First-principles data

DFT (LDA) predicts that Zn/Hf co-doped zinc-blende AlN (12.5% Zn and 12.5% Hf, as fractions of cation sites) (fully relaxed, single Al36Zn6Hf6N48 SQS) (remark: not checked against measurements) has a lattice parameter a of 4.431 Å.

r2SCAN+rVV10 gives P21/c Hf0.5Zr0.5O2 with 12.5% of the cations replaced by Y and 6.25% by W (fully relaxed, single Hf13Zr13Y4W2O64 SQS) a ρ of 7.784 g cm⁻³ and an effective polar vibrational mode frequency of 334 cm^-1.

RPBE on rescaled r2SCAN geometries gives a free-standing 0.78 nm thick (110) film of Mo3Si (Pm-3n) (9 atomic layers, both faces Si-terminated, 300 K, current along [001]) (remark: not checked against measurements) a ballistic Landauer conductance per unit width at μ − EF = -0.2 eV of 4.06 G₀/nm, a ballistic Landauer conductance per unit width at μ − EF = -0.1 eV of 5.03 G₀/nm, a ballistic Landauer conductance per unit width at μ − EF = +0.1 eV of 5.43 G₀/nm and a ballistic Landauer conductance per unit width at μ − EF = +0.2 eV of 6.21 G₀/nm.

r2SCAN-D4//ωB97X-D3(BJ) gives the gas-phase dissociative ionization e⁻ + Sb(vinyl) → Sb⁺ + C2H3 + 2 e⁻ (remark: not checked against measurements; an atom's spin-orbit lowering may be too small) a thermodynamic threshold (T = 0 K) of 11.28 eV.

DD-PBE0 on HSE06 geometries predicts that a Ni interstitial defect (Ni_i) in monoclinic HfO2 (charge +3, spin 1/2, about C1 symmetry, nucleus: Ni with 4 O at 1.83 Å and 2 Hf at 2.56 to 2.61 Å, part of the defect and with the most spin) has a Voronoi atomic spin population ρ of 0.934 electrons.

PBE0-D3(BJ)//ωB97X-D3(BJ) predicts that the gas-phase dissociation SiCl2(NMe2) → SiCl(NMe2) + Cl (remark: not checked against measurements) has a bond dissociation energy at 0 K of 2.83 eV.

harmonic transition-state theory on r2SCAN+rVV10//rev-vdW-DF2 gives the reaction ZrCp2* → Zr(Cp)* + (Cp)* on Si-terminated ZrSi2(021) (axes c < a < b) (remark: the same calculation in rev-vdW-DF2 missed its lab check on barriers; DFT didn't follow the whole path) a log10 of the rate constant of the forward reaction in s⁻¹ at 200 °C of 0.5, a log10 of the rate constant of the forward reaction in s⁻¹ at 300 °C of 2.8, a log10 of the rate constant of the forward reaction in s⁻¹ at 400 °C of 4.5 and a log10(k_rev/s⁻¹) at 300 °C, per site at unit coverages of 0.2.

hybrid DFT (HSE06) predicts that Hf on In's site in bixbyite In2O3 (Ia-3) (on the 24d site with 6 O neighbours at a mean 2.19 Å) has a dNN(Hf–O) at q = +1 of 2.06 Å and a Hf off-site displacement, q = +1 of 0.00 Å.

harmonic transition-state theory on optB88-vdW//rev-vdW-DF2 predicts that the reaction Al(CH3)2* + TiBr4* → Al(CH3)2Br* + TiBr3* on Al-terminated γ-TiAl(110) (remark: the same calculation in rev-vdW-DF2 missed its lab check on barriers; a lower minimum lies just before the saddle) has a lg(kf/s⁻¹) at 200 °C, site-normalised, unit coverages of 11.4, a lg(kf/s⁻¹) at 300 °C, site-normalised, unit coverages of 11.5 and a lg(kf/s⁻¹) at 400 °C, site-normalised, unit coverages of 11.6.

r2SCAN-D4//ωB97X-D3(BJ) predicts that gaseous ZnH(SiMe3) (name: hydrido(trimethylsilyl)zinc) (remark: not checked against measurements; the ion is at best metastable) has an EA_adiab of -0.01 eV and a vertical detachment energy of the anion of 0.50 eV.

DFT (r2SCAN) predicts that cleavage through a sheet of interstitial C in the (0001) plane of Ru (P63/mmc) (3.95 C per nm² or 1 per 4 primitive cells of the plane, neutral cell, cut between atomic planes 2.13 Å apart) (remark: not checked against measurements) has a change in relaxed work of separation per C atom (bulk-to-surface segregation energy, negative if embrittling) of -1.71 eV, a relative change in relaxed cleavage energy compared with the pristine crystal of -18.9 % and an ideal work of separation to form two relaxed surfaces of 4.65 J/m2.

rev-vdW-DF2 gives cyclo[CH(CH3)CH2CH2CH2CH2CH2] adsorbed on Mo(110) (remark: this method missed its lab check on binding energies) a harmonic free energy of adsorption at 10 Pa and 200 °C of 0.41 eV, a harmonic free energy of adsorption at 10 Pa and 300 °C of 0.66 eV and a harmonic free energy of adsorption at 10 Pa and 400 °C of 0.90 eV.

ωB97M-V/SMD//B3LYP-D4 predicts that the aqueous cleavage of the Si-H bond of Si(SiH3)(NH2)(OH)-H (a cluster model of silicon with nitrogen) by F⁻ (3 additional explicit water molecules, 1 M etchant, associative mechanism) (remark: this method missed its lab check) has a gas-phase electronic energy component of the Gibbs free energy of activation at 25 °C of -52.7 kJ mol⁻¹, an implicit solvation contribution to the free energy barrier at 25 °C of 52.8 kJ mol⁻¹, a contribution of the zero-point energy change to the free energy of activation at 25 °C of 13.0 kJ mol⁻¹, a thermal enthalpy term ΔH‡_therm of the Gibbs energy of activation at 25 °C of -3.2 kJ mol⁻¹ and an entropic barrier −TΔS‡ at 25 °C of 58.8 kJ mol⁻¹.

r2SCAN with semicore states predicts that a Ga atom (bonded to 4 O at 1.84 to 1.85 Å) in amorphous phase of In-Ga-Zn-O with 1:3:2 cation stoichiometry (no defects, quench #7) (remark: such values missed their lab check; a learned potential made the glass) has a ⁷¹Ga NMR quadrupolar coupling parameter C_Q of 10.3 MHz.

PBE0-D3(BJ)//ωB97X-D3(BJ) predicts that the gas-phase ion-pair formation e⁻ + Rh(NMe2) → Rh⁺ + NMe2⁻ + e⁻ (remark: not checked against measurements; an atom's spin-orbit lowering may be too small) has a thermodynamic threshold (T = 0 K) of 9.25 eV.

r2SCAN+rVV10 gives one NH3 molecule in BPSG with an atomic ratio B:P:Si = 3:2:14 (modeled as Si28B6P4O75) (TS at the diffusion bottleneck of one supercell, ring containing 8 Si, 3 B, 1 P and 12 O, centred 2.08 Å from the nearest atom of the undistorted network, closest approach H···O 1.91 Å) (remark: the glass is a bond-switching model; a lower path may be missing) a 7th highest harmonic eigenfrequency of the guest with the glass immobilised of 640 cm^-1, a 8th highest harmonic eigenfrequency of the guest with the glass immobilised of 560 cm^-1, a 9th highest harmonic eigenfrequency of the guest with the glass immobilised of 420 cm^-1, a 10th highest harmonic eigenfrequency of the guest with the glass immobilised of 360 cm^-1 and a 11th highest harmonic eigenfrequency of the guest with the glass immobilised of 310 cm^-1.

r2SCAN-D4/SMD//B3LYP-D4 with no outer waters and a literature proton hydration energy predicts that the reaction [Zn(C3H4N2)(H2O)5]²⁺ ⇌ [Zn(C3H4N2)(OH)(H2O)3]⁺ + H2O + H⁺ in aqueous solution (ligand, in any protonation state: pyrazole) (remark: the same calculation in ωB97M-V/SMD missed its lab check; the method's mean absolute error on like measurements is 4.0 log units) has a pKa (25 °C) of 8.4.

r2SCAN+rVV10 predicts that the reaction Si2H6(g) → SiH3* + SiH3* (dissociative adsorption; the two halves go to the two atoms of one dimer) at whichever two nearby dimer atoms give the lowest path (bare Si and bare Si) on clean Si(001)-2×1 with +1.5% in-plane biaxial strain (surface cell area 2.44 nm²) (remark: not checked against measurements) has an adsorption energy prior to reaction, negative for binding of -0.57 eV and a reaction energy relative to the separated reactants of -2.61 eV.

r2SCAN-D4//ωB97X-D3(BJ) predicts that gaseous Si(OtBu)⁻ (triplet, anion of: (tert-butoxo)silicon) (remark: the singlet is spin-contaminated, so the true gap is probably about twice this) has a triplet-to-singlet electronic energy change of 0.15 eV.

HSE06 on r2SCAN geometries gives a Zn atom (neighbours O at 1.93, 1.97, 2.06 and 2.19 Å; H at 1.72 Å; nearest metal Ga at 2.93 Å; 1.72 Å from the defect) at interstitial H (charge 0; as H on metal; nearest metals Zn at 1.7 Å, Ga at 2.3 Å, Ga at 2.6 Å, Ga at 2.9 Å and Ga at 3.0 Å) in amorphous In-Ga-Zn oxide (In:Ga:Zn = 1:2:1) (remark: a learned potential made the glass; the isotropic part lacks core polarization; this form is never the stable one in HSE06) a zinc-67 isotropic hyperfine constant of -35.5 MHz, a zinc-67 principal hyperfine parameter A of smallest magnitude of -15.2 MHz, an intermediate-magnitude principal value of the ⁶⁷Zn hyperfine tensor of -40.5 MHz and a principal value of A(⁶⁷Zn) with the largest magnitude of -50.7 MHz.

DFT (r2SCAN) predicts that F bound to the Ti vacancy in TiAlN2 (I41/amd) (F next to 2 Ti and 5 N and 1 Al, one Al atom moved from its own site to a site of Ti) (remark: not checked against measurements; the lone vacancy reconstructs, with one Al atom moved from its own site to a site of Ti) has a ZPE-uncorrected E_bind(F_i–vacancy) with attraction taken as positive of 1.48 eV and a ZPE-corrected binding energy of interstitial fluorine to the vacancy (positive for attraction) of 1.47 eV.

r2SCAN+rVV10 gives Sc-doped, O-deficient tetragonal ZrO2 (P42/nmc) with Sc on 6.25% of cation sites and compensating vacancies on 1.56% of O sites (epitaxially strained to the (111) plane of the polar phase at +1% biaxial strain, in its own lowest-energy orientation, single Zr30Sc2O63 SQS) (remark: not checked against measurements) a theoretical band-gap energy (counting any defect levels) of 4.43 eV.

DFT (PBEsol) gives the band of the O-H stretch of hydrogen-bonded OH bonded to Hf and Si (one mode per cell) at the reacting site before the step O-HfCl3* + H2S → O-HfCl2(SH)* + HCl (earlier: HfCl4 binds at O-H and loses Cl as HCl) on α-cristobalite SiO2(101) with 4.9 single silanols per nm² (1.6 nm² cell) an average length of the stretching bonds of 0.998 Å.

r2SCAN with HSE06 band edges predicts that a substitutional Ti impurity at the Nb site (Ti_Nb) in B-Nb2O5 (under the most favourable growth conditions for the dopant, Δμ_Ti = -7.8 eV and Δμ_Nb = -7.36 eV relative to the elemental phases) (remark: not checked against measurements) has a formation energy E_f of the defect with charge +3 for a Fermi level at the top of the valence band of -1.43 eV, a formation energy E_f of the defect with charge +2 for a Fermi level at the top of the valence band of -0.39 eV, a formation energy E_f of the defect with charge +1 for a Fermi level at the top of the valence band of 0.82 eV, a formation energy E_f of the defect with charge 0 for a Fermi level at the top of the valence band of 2.04 eV, a formation energy E_f of the defect with charge -1 for a Fermi level at the top of the valence band of 2.95 eV and a ΔHf (EF = E_VBM + Eg/2) of 0.92 eV.